First-principles data

Calculations on the (10-10) surface of Ir5Co (P-62m) (16.1 Å film) with PBEsol (remark: not the ground state) yield an electron work function of 5.09 eV.
With r²SCAN, we obtain for the (100) surface of ThCo2P2 (P4/nmm) (8.0 Å film) (remark: doubtful) an electron work function of 3.90 eV.
Calculations on hexagonal HfPdAs(10-10) (#189) (film thickness 11.5 Å) with r²SCAN+SOC yield an electron work function of 3.94 eV.
With HLE17, we obtain for the (100) surface of LaIrRhSb2 (P4/nmm) (4.6 Å film) an electron work function of 4.39 eV.
Calculations on tetragonal SrCa2Ga2(100) (#139) (film thickness 14.5 Å) with HSEsol yield an electron work function of 2.76 eV.
Calculations on a (001) film of HfVO4 (about 10 Å thick ({110} on the underlying tetragonal axes), with S for the outermost O) with r²SCAN (remark: doubtful) yield an electron work function of 6.88 eV.
Calculations on the (101) surface of PdAuAl4 (P4/mmm) (6.9 Å film) with LDA yield an electron work function of 4.48 eV.
Calculations on tetragonal Ir8Cu(110) (#139) (film thickness 11.4 Å) with BLYP yield an electron work function of 5.27 eV.
Calculations on the (10-10) surface of CrIr5 (P-62m) (4.1 Å film) with PBEsol+SOC yield an electron work function of 5.25 eV.
Calculations on tetragonal Mg2LaPd2(100) (#139) (film thickness 6.2 Å) with r²SCAN+SOC yield an electron work function of 3.59 eV.
With r²SCAN, we obtain for a (110)-oriented slab of InGaBi2 (thickness ≈ 13 Å, indices referred to the ordered cell, As substituted for the outermost Bi) an electron work function of 4.28 eV.
Calculations on the (100) surface of Ca4Zn3In (I4/mmm) (5.2 Å film) with r²SCAN yield an electron work function of 2.99 eV.
With vdW-DF2, we obtain for a (110)-oriented slab of MnPd4Cu4 (roughly 11 angstroms thick, using the ordered phase's crystallographic axes) an electron work function of 5.26 eV.
Calculations on a (11-20)-oriented slab of Ba2AgSi (thickness ≈ 9 Å, indices referred to the ordered cell, Zn substituted for the outermost Ag) with HSE06 yield an electron work function of 2.55 eV.
Calculations on rhombohedral MgNi4P2(11-20) (#166) (film thickness 5.6 Å) with SOGGA yield an electron work function of 4.62 eV.
With MS-B86bl, we obtain for a (001)-oriented slab of BaAuGa2 (roughly 14 angstroms thick, using the ordered phase's crystallographic axes) an electron work function of 3.11 eV.